Q: What does RPBE//rev-vdW-DF2 give for the reaction Ru(tmm)(CO)3* → Ru(tmm)(CO)2* + CO* on Ru(10-15) precovered with 11.8 H per nm² (1.69 nm² cell, tmm: trimethylenemethane) (remark: the top lies below the separated reactants or products)?
A: The energy of the transition state relative to the gas-phase reactant is -0.39 eV.

Task: estimate the RPBE//rev-vdW-DF2 result for the reaction CH2CHCHCH2* → CH2CHCCH2* + H* on Rh(211) precovered with 5.6 O per nm² (1.07 nm² cell) (remark: the layer rearranges into a higher form than its reference, and a lower one may exist; the search may have missed a lower arrangement of the layer; any barrier to entering the layer is left out).
Answer: energy of the transition state relative to the gas-phase reactant 0.43 eV